DFT results

| formula | symmetry | theory | result |
|---|---|---|---|
| C$_{18}$H$_{20}$CuN$_6$O$_8$ | #2 | r²SCAN+rVV10 shifted to the HSE06 gap | refractive index n at 12° from [010] (λ = 589 nm) 1.49; 589 nm refractive index along an indicatrix axis inclined at 20° to a 1.79; principal index of refraction at λ = 589 nm with vibration direction 25° from c 1.92 |
| CsBiGeO$_4$ | #11 | r²SCAN shifted to the HSE06 gap | principal index of refraction at λ = 589 nm with vibration direction 5° from c 1.85; real part of the refractive index for E ∥ b at 589 nm 1.86; index of refraction at 589 nm approximately perpendicular to the bc-plane 1.91 |
| CuAu$_2$F$_8$ | #2 | r²SCAN+rVV10 shifted to the HSE06 gap | refractive index n for 589 nm light polarised nearly perpendicular to (010) 1.59; principal index of refraction at λ = 589 nm with vibration direction 32° from c 1.88; 589 nm refractive index along an indicatrix axis inclined at 51° to a 1.90 |
| platinic oxide | #64 | r²SCAN+rVV10 shifted to the HSE06 gap | refractive index at 589 nm for light polarized along a 2.99; real part of the refractive index for E ∥ b at 589 nm 2.93; n (E ∥ c, λ = 589 nm) 2.25 |
| Pr$_2$H$_2$SeS | #164 | r²SCAN shifted to the HSE06 gap | n$_o$(589 nm) 2.88; n (E ∥ c, λ = 589 nm) 2.74 |
| double perovskite Y$_2$CoMnO$_6$ | - | r²SCAN+U shifted to the HSE06 gap | principal index of refraction at λ = 589 nm with vibration direction 14° from c 2.47; 589 nm refractive index along an indicatrix axis inclined at 21° to a 2.49; real part of the refractive index for E ∥ b at 589 nm 2.54 |
| BaSrGeO$_4$ | #19 | r²SCAN shifted to the HSE06 gap | refractive index at 589 nm for light polarized along a 1.82; real part of the refractive index for E ∥ b at 589 nm 1.85; n (E ∥ c, λ = 589 nm) 1.83 |
| Fe3CrV2(PO4)6 | P1 | r²SCAN+U shifted to the HSE06 gap | refractive index at 589 nm nearly normal to the ab plane 1.81; refractive index n at 58° from [010] (λ = 589 nm) 1.83; 589 nm refractive index along an indicatrix axis inclined at 31° to a 1.88 |
| Ti$_2$Pt$_2$InBi | #122 | r²SCAN shifted to the HSE06 gap | n$_o$(589 nm) 5.80; n (E ∥ c, λ = 589 nm) 6.03 |
| Na$_2$MnThSe$_4$ | #10 | r²SCAN+rVV10 shifted to the HSE06 gap | refractive index at 589 nm nearly normal to the ab plane 2.47; real part of the refractive index for E ∥ b at 589 nm 2.68; 589 nm refractive index along an indicatrix axis inclined at 3° to a 2.71 |
| NaCuNpTe3 | Cmcm | r²SCAN+rVV10 shifted to the HSE06 gap | refractive index at 589 nm for light polarized along a 3.45; real part of the refractive index for E ∥ b at 589 nm 2.97; n (E ∥ c, λ = 589 nm) 3.01 |
| AlRhNpO$_6$ | #102 | r²SCAN shifted to the HSE06 gap | n$_o$(589 nm) 2.64; n (E ∥ c, λ = 589 nm) 2.84 |
| Cu$_2$SnCl$_6$ | #148 | r²SCAN+rVV10 shifted to the HSE06 gap | n$_o$(589 nm) 2.66; n (E ∥ c, λ = 589 nm) 2.05 |
| CsTl$_2$IF$_2$ | #11 | r²SCAN shifted to the HSE06 gap + SOC | real part of the refractive index for E ∥ b at 589 nm 2.06; 589 nm refractive index along an indicatrix axis inclined at 36° to a 2.11; principal index of refraction at λ = 589 nm with vibration direction 47° from c 2.23 |
| CsCuTc$_2$O$_8$ | #147 | r²SCAN shifted to the HSE06 gap | n$_o$(589 nm) 3.58; n (E ∥ c, λ = 589 nm) 2.83 |
| Cu$_2$Pd$_3$O$_8$ | #12 | r²SCAN shifted to the HSE06 gap | 589 nm refractive index along an indicatrix axis inclined at 14° to a 3.11; principal index of refraction at λ = 589 nm with vibration direction 25° from c 3.35; real part of the refractive index for E ∥ b at 589 nm 3.48 |
| CdHCl | #14 | r²SCAN shifted to the HSE06 gap | index of refraction at 589 nm for light polarized perpendicular to the ab-plane 1.98; refractive index at 589 nm for light polarized along a 2.06; real part of the refractive index for E ∥ b at 589 nm 2.33 |
| Rb$_3$NaCu$_2$Cl$_8$ | #12 | r²SCAN+rVV10 shifted to the HSE06 gap | 589 nm refractive index along an indicatrix axis inclined at 47° to a 1.71; principal index of refraction at λ = 589 nm with vibration direction 42° from c 1.81; real part of the refractive index for E ∥ b at 589 nm 1.97 |
| RaPbSi2O6 | Cmcm | r²SCAN shifted to the HSE06 gap | refractive index at 589 nm for light polarized along a 1.81; real part of the refractive index for E ∥ b at 589 nm 1.78; n (E ∥ c, λ = 589 nm) 1.81 |
| MnGa2Br8 | C2/m | r²SCAN+U+rVV10 shifted to the HSE06 gap | real part of the refractive index for E ∥ b at 589 nm 1.88; 589 nm refractive index along an indicatrix axis inclined at 39° to a 1.94; principal index of refraction at λ = 589 nm with vibration direction 36° from c 1.96 |
| C$_9$H$_9$N$_3$O$_6$RbS$_2$V | #2 | r²SCAN+rVV10 shifted to the HSE06 gap | 589 nm refractive index along an indicatrix axis inclined at 29° to a 1.68; refractive index n at 53° from [010] (λ = 589 nm) 2.09; principal index of refraction at λ = 589 nm with vibration direction 21° from c 2.61 |
| BiFeIO$_6$ | #163 | r²SCAN shifted to the HSE06 gap | n$_o$(589 nm) 1.07; n (E ∥ c, λ = 589 nm) 2.38 |
| calcium disulfate | #2 | r²SCAN shifted to the HSE06 gap | refractive index n at 41° from [010] (λ = 589 nm) 1.49; principal index of refraction at λ = 589 nm with vibration direction 34° from c 1.50; 589 nm refractive index along an indicatrix axis inclined at 29° to a 1.51 |
| barium carbodiimide | #62 | r²SCAN shifted to the HSE06 gap | refractive index at 589 nm for light polarized along a 1.76; real part of the refractive index for E ∥ b at 589 nm 1.66; n (E ∥ c, λ = 589 nm) 2.12 |
| Y$_2$S$_2$BrCl | #25 | r²SCAN+rVV10 shifted to the HSE06 gap | refractive index at 589 nm for light polarized along a 2.17; real part of the refractive index for E ∥ b at 589 nm 2.25; n (E ∥ c, λ = 589 nm) 2.08 |
| MgFeAs$_2$O$_7$ | #14 | r²SCAN+U shifted to the HSE06 gap | principal index of refraction at λ = 589 nm with vibration direction 52° from c 1.78; 589 nm refractive index along an indicatrix axis inclined at 28° to a 1.82; real part of the refractive index for E ∥ b at 589 nm 1.83 |
| Li$_3$LaY$_2$Se$_6$ | #12 | r²SCAN shifted to the HSE06 gap | index of refraction at 589 nm for light polarized perpendicular to the ab-plane 2.53; refractive index at 589 nm for light polarized along a 2.66; real part of the refractive index for E ∥ b at 589 nm 2.66 |
| M-YTaO4 | C2/c | r²SCAN shifted to the HSE06 gap | 589 nm refractive index along an indicatrix axis inclined at 54° to a 2.03; real part of the refractive index for E ∥ b at 589 nm 2.04; principal index of refraction at λ = 589 nm with vibration direction 13° from c 2.13 |
| Cs$_2$AgCrCl$_6$ | #164 | r²SCAN+U+rVV10 shifted to the HSE06 gap | n$_o$(589 nm) 1.84; n (E ∥ c, λ = 589 nm) 1.88 |
| Cs$_2$CoVSe$_4$ | #70 | r²SCAN+rVV10 shifted to the HSE06 gap | refractive index at 589 nm for light polarized along a 2.72; real part of the refractive index for E ∥ b at 589 nm 2.52; n (E ∥ c, λ = 589 nm) 2.52 |
| C$_{10}$H$_8$N$_8$ | #2 | r²SCAN+rVV10 shifted to the HSE06 gap | refractive index n at 9° from [010] (λ = 589 nm) 1.57; 589 nm refractive index along an indicatrix axis inclined at 11° to a 2.05; refractive index at 589 nm nearly normal to the ab plane 2.37 |
| LaPoI | #59 | r²SCAN+rVV10 shifted to the HSE06 gap | refractive index at 589 nm for light polarized along a 2.81; real part of the refractive index for E ∥ b at 589 nm 3.18; n (E ∥ c, λ = 589 nm) 2.64 |